r2SCAN meta-GGA run on SbO(SO4) (P-1), (100) surface, ending in O over S, O, 2 O and O finished: empty surface states below conduction bottom = 0.14 eV, tensile surface stress averaged over directions = 1.3 N/m
r2SCAN+rVV10 with HSE06 band edges run on Cu2MgSnTe4 (I-42m), F on Te's site, in the growth that favours it most (remark: further charges may be stable) finished: formation energy with Fermi level at valence band top (charge +1) = 2.09 eV, formation energy with Fermi level at valence band top (charge 0) = 2.51 eV, formation energy with Fermi level at valence band top (charge -1) = 2.78 eV
r2SCAN+rVV10 run on NaAg2TcBr8 (P2/m) finished: formation energy = -0.68 eV per atom
r2SCAN with HSE06 band edges run on O8 Sn1 Sr6 (Fm-3m), La at the Sr position, under the most favorable growth conditions for the defect (remark: further charges may be stable) finished: formation energy with Fermi level at valence band top (charge +1) = -2.67 eV, formation energy with Fermi level at valence band top (charge -1) = 5.35 eV
r2SCAN with HSE06 band edges run on Bi1 O6 V1 Zn2 (P-1), Bi-on-Zn antisite defect, site multiplicity 2, Wyckoff letter i, coordinates 0.28, 0.91, 0.59 (remark: further charges may be stable) finished: emission width at 300 K (electron capture at charge +2) = 0.56 eV
r2SCAN+U run on columbite-type NiNb2O6 (100) surface, terminated by a half layer of Ni over O finished: moment within spheres of topmost atoms (Ni) = 1.57 μB
r2SCAN with HSE06 band edges run on orthorhombic MgSiN2 (Pna2_1), Si-on-N antisite defect, position 4a, x/a = 0.11, y/b = 0.16, z/c = 0.42 (remark: further charges may be stable) finished: zero phonon line (hole capture at charge -1) = 2.96 eV, relaxation energy (hole capture at charge -1) = 0.64 eV, mean phonon energy (hole capture at charge -1) = 74 meV, lower bound on the Huang Rhys factor (hole capture at charge -1) = 8.7, classical barrier to nonradiative capture (hole capture at charge -1) = 2.09 eV, emission peak if radiative (hole capture at charge -1) = 2.32 eV
r2SCAN+rVV10 run on Y3IrI3 (P21/m) finished: volume = 31.8 Å³ per atom
RPA+ on HSE06's orbitals run on Ga1 N1, Ni interstitial migration, wurtzite, q = 0 (remark: this method missed its lab check) finished: migration barrier (within the (0 0 1) plane) = 0.89 eV
r2SCAN meta-GGA run on LaAl4 (I4/mmm), neutral La vacancy, La-rich finished: formation energy = 3.24 eV
HSE06 hybrid DFT run on Hf1 O4 Zr1 (Pc), Y at the Hf position paired with Y at the Zr position, chemically ordered alloy finished: net spin moment (charge 0) = 0 μB, net spin moment (charge -2) = 0 μB
r2SCAN meta-GGA run on Ba2MgUO6 (Fm-3m), (100) surface, ending in MgUO4 over Ba2O2, from the bulk band edges finished: ionization potential = 4.83 eV
r2SCAN+rVV10 run on Pd1 Se2 (P2_1/c) finished: layer thickness between outermost nuclei = 1.52 Å, layer spacing in the crystal = 3.91 Å, shortest contact between layers = 3.32 Å
r2SCAN+rVV10 with HSE06 band edges run on Te2O3F2 (P-1), interstitial H finished: transition level above valence band (+1/0) = 3.35 eV, transition level below conduction band (+1/0) = 1.31 eV
r2SCAN with HSE06 band edges run on Ca2 O4 Pd1 (Pbam), Ca vacancy defect, μ_i fixed by the host's decomposition phases finished: formation energy with Fermi level in mid gap = 2.69 eV
r2SCAN with HSE06 band edges run on cristobalite-type BPO4, O vacancy defect (remark: further charges may be stable) finished: emission width at 300 K (electron capture at charge +1) = 1.15 eV
r2SCAN with HSE06 band edges run on luzonite-type Ga3AlAs4, Al-on-Ga antisite defect, under the most favorable growth conditions for the defect finished: formation energy with Fermi level at valence band top (charge 0) = 0.02 eV
r2SCAN meta-GGA run on Cu3 O1 P1 Se3 (010) surface (Cm), terminated by Cu over Se, from the bulk band edges finished: ionization potential = 5.27 eV
r2SCAN+U run on In1 O4 W1 (Cmmm), In and W on each other's sites, charge: 0 finished: energy to exchange two nearby atoms = 1.28 eV
r2SCAN+rVV10 run on AgTa2F12 (P-1), (001) surface, ending in F over F and TaF, from the bulk band edges finished: electron affinity = 8.12 eV
r2SCAN+U run on double perovskite Mn2CrSbO6 (101) surface, terminated by O over O and O, from the bulk band edges finished: electron affinity = 3.63 eV
r2SCAN with HSE06 band edges run on Ba1 Mg1 O8 Si2 Sr2 (P-3m1), H interstitial defect finished: transition level above valence band (+1/-1) = 4.44 eV, transition level below conduction band (+1/-1) = 2.22 eV
RPA+ on HSE06's orbitals run on Al2O3, Cl migration by the vacancy mechanism, θ-phase, on O's site, paired with a vacancy of O, charge +3 (remark: r2SCAN's value in the smaller cell, where this and the later corrections are taken, differs from the larger cell's by 0.23 eV; this method missed its lab check) finished: migration barrier (along [0 1 0]) = 2.43 eV
HSE06 hybrid DFT run on Ba1 H2 O4 Sn2 (001) surface (P2_1/m), terminated by Sn over Sn and H, from the bulk band edges finished: ionization potential = 5.60 eV